According to G0W0 with the Bethe-Salpeter equation (from r²SCAN), BaN2H4 (space group No. 107) has a lowest direct exciton energy (G0W0+BSE) of 4.50 eV and a calculated exciton binding energy included in the optical gap of 0.86 eV.

At the DFT-r2SCAN level, NaPtAs (space group P63/mcm) shows a volume of 21.6 Å3/atom.